Calculated properties

## W at the Σ11 (113)[1-10] symmetric tilt grain boundary of fcc Rh, one impurity atom per 0.84 nm²
DFT-r2SCAN results
remark: this method missed its lab check
segregation energy from a substitutional site in bulk Rh (negative if bound) (most stable site): -0.01 eV